Computed values

r2SCAN predicts that Yb$_{2}$Cu(BO$_{3}$)$_{2}$ [No. 12] has a density of states at the Fermi energy of 1.06 per eV per atom. r2SCAN predicts that MgTa4Rh5 [P4/mmm] has a V/N of 15.5 A^3/atom. r2SCAN predicts that CrFe$_{2}$Pt$_{8}$ [No. 12] has a total magnetic moment per atom of 0.47 μB/atom. r2SCAN+rVV10 gives CdAl$_{2}$Br$_{6}$Cl$_{2}$ [No. 147] a m$_{h}$* (ab plane) of 7.6 m_e and a m$_{h}$* (∥ c) of 4.4 m_e. r2SCAN shifted to the HSE06 gap gives SbP3O9 [C2221] a refractive index n (λ → ∞) of 1.72, an ε$_{∞}$ of 2.97, a n(589 nm) of 1.75, a birefringence in the long-wavelength limit of 0.033, a double refraction for 589 nm light of 0.035 and an Abbe number V$_{d}$ of 43. r2SCAN+rVV10 gives La$_{2}$BiSe [No. 166] a Fermi-level DOS including spin-orbit effects of 0.49 per eV per atom. HSE06 predicts that barium tungsten oxide [No. 11] has a calculated minimum vertical gap between the valence and conduction bands of 3.90 eV, a calculated fundamental gap including spin–orbit effects of 3.83 eV and a calculated direct gap E$_{g}$,dir with spin-orbit coupling included of 3.83 eV. r2SCAN predicts that Mg$_{2}$AuZn$_{3}$ [No. 69] has a V/N of 16.7 A^3/atom. r2SCAN+rVV10 predicts that Rb$_{4}$PdO$_{2}$ [No. 166] has a m$_{e}$* (DOS) of 1.0 m_e, a N$_{c}$ at 300 K of 2.6e+19 cm⁻³, a CB1–CB2 separation of 2.17 eV, an effective mass of a hole (m*$_{h}$) of 16 m_e, a hole DOS effective mass of 21 m_e and an effective density of states at the valence band edge at 300 K of 2.4e+21 cm⁻³. r2SCAN predicts that MgCu$_{4}$ZnAl$_{2}$ [No. 123] has a CIELAB lightness L* of 83, a color coordinate a* of -1, a b* (CIELAB color) of -4 and a chroma in the CIE L*a*b* colour space of 4. r2SCAN gives Na$_{3}$Mn$_{2}$SbS$_{6}$ [No. 12] an electron eff. mass (7° off the (100) normal) of 0.85 m_e, an effective mass of electrons along the crystallographic b axis of 1.6 m_e and a m$_{e}$* (7° from [001]) of 2.3 m_e. r2SCAN gives Na2HgCdF8 [P-1] a Fermi-level DOS including spin-orbit effects of 0.22 per eV per atom. r2SCAN+rVV10 predicts that C$_{28}$H$_{28}$N$_{2}$O$_{8}$ [No. 2] has a 2p orbital population per C atom (occupied states) of 2.7, a centre of gravity of the occupied C 2p states with respect to the top of the valence band of -4.66 eV, a 1s orbital population per H atom (occupied states) of 0.7, a centre of gravity of the occupied H 1s states with respect to the top of the valence band of -5.17 eV, a 2p orbital population per O atom (occupied states) of 4.6 and a centre of gravity of the occupied O 2p states with respect to the top of the valence band of -3.29 eV. r2SCAN gives Sc$_{5}$Si$_{4}$ [No. 62] a magnetization of 0.090 T and a degree of spin polarisation at the Fermi energy of 27 %. r2SCAN shifted to the HSE06 gap predicts that β-tantalum oxide nitride [No. 14] has a refractive index at 589 nm nearly normal to the bc plane of 2.69, a n(589 nm) at 4° from c of 2.79 and a refractive index along the b axis at 589 nm of 2.93. HSE06 gives hexagonal rubidium magnesium trifluoride [No. 194] a calculated E$_{gap}$ of 9.30 eV. r2SCAN predicts that CuAl$_{3}$As$_{2}$Se$_{2}$ [No. 115] has an absolute value of the nuclear quadrupole coupling constant of arsenic of 4.81 MHz, a highest As NQR frequency of 2.68 MHz, a zz component of the Se electric-field-gradient tensor in its principal axis system of -12.2 ×10²¹ V/m² and a selenium electric field gradient (EFG) asymmetry parameter of 0.94. r2SCAN+rVV10 shifted to the HSE06 gap gives C$_{14}$H$_{16}$Ag$_{2}$F$_{6}$N$_{6}$O$_{8}$S$_{2}$ [No. 12] a n(589 nm) at 7° from c of 1.63, a refractive index along the b axis at 589 nm of 1.76 and a refractive index at 589 nm nearly normal to the bc plane of 1.80. r2SCAN gives ZnIn8Bi2 [Immm] a Zn–In nearest-neighbor distance of 2.90 Å, an In–In nearest-neighbor distance of 3.03 Å and an In–Bi nearest-neighbor distance of 3.19 Å. r2SCAN+rVV10 gives La4P3Te [P63/mmc] a bulk modulus K of 73 GPa. r2SCAN predicts that Mg$_{2}$Pt$_{3}$Al$_{9}$ [No. 63] has a reflectance at a wavelength of 450 nm of 60 %, a reflectance at a wavelength of 550 nm of 59 %, a reflectance at a wavelength of 633 nm of 60 % and a reflectance at a wavelength of 650 nm of 60 %. r2SCAN with spin–orbit coupling gives Cs$_{2}$AgVS$_{4}$ [No. 70] a SOC-induced valence-band spin splitting of 0.00 meV, an α (VB spin splitting) of 0.00 eV Å, a spin-orbit-induced spin splitting in the conduction band of 0.00 meV and a CB spin-splitting coefficient α of 0.00 eV Å. r2SCAN gives ScHfIr$_{4}$Si$_{2}$ [No. 38] a 3p orbital population per Si atom (occupied states) of 2.8 and a band center ε_3p − E$_{F}$ of occupied Si states of -4.86 eV. r2SCAN predicts that MoPd$_{6}$Al [No. 123] has a zz component of the Al electric-field-gradient tensor in its principal axis system of 0.01 ×10²¹ V/m². r2SCAN gives Ba$_{2}$Pd$_{3}$PtSn$_{4}$ [No. 115] a 5s orbital population per Sn atom (occupied states) of 1.5, a band center ε_5s − E$_{F}$ of occupied Sn states of -7.35 eV, a 5p orbital population per Sn atom (occupied states) of 2.9 and a band center ε_5p − E$_{F}$ of occupied Sn states of -2.69 eV. r2SCAN predicts that MnNi6Zn2 [Fmmm] has a m(Mn) of 3.61 μB and a m(Zn) of -0.03 μB. r2SCAN shifted to the HSE06 gap predicts that Bi$_{4}$Cu$_{3}$V$_{2}$O$_{14}$ [No. 2] has an optical absorption edge at 1 μm⁻¹ (direct transitions only) of 3.63 eV, a calculated E$_{onset}$ − E$_{g}$ of 0.10 eV, an optical absorption edge at 10 μm⁻¹ (direct transitions only) of 3.91 eV, an optical absorption coefficient for vertical transitions at a wavelength of 589 nm of 0.00 per μm and a η$_{max}$ of an ideal 0.5 μm thick solar cell (direct transitions only) of 0.6 %. r2SCAN+rVV10 gives Rb$_{3}$Mg$_{2}$SnBr$_{9}$ [No. 164] a centre of gravity of the occupied Br 4p states with respect to the top of the valence band of -2.26 eV. r2SCAN predicts that Ti$_{3}$NbIn$_{2}$ [No. 65] has an average interband ε₂ between 800 and 2500 nm of 39. r2SCAN+rVV10 gives BaPbCl$_{4}$ [No. 123] a calculated direct gap E$_{g}$,dir with spin-orbit coupling included of 3.55 eV. r2SCAN shifted to the HSE06 gap predicts that SrLa2TeO7 [P21/c] has a refractive index n (λ → ∞) of 1.95, an ε$_{∞}$ of 3.80, a n(589 nm) of 1.98, a birefringence in the long-wavelength limit of 0.013, a double refraction for 589 nm light of 0.014 and an Abbe number V$_{d}$ of 43. r2SCAN gives Ba6RhPd2 [Pnnm] a Ba–Rh nearest-neighbor distance of 3.02 Å and a Ba–Pd nearest-neighbor distance of 3.19 Å.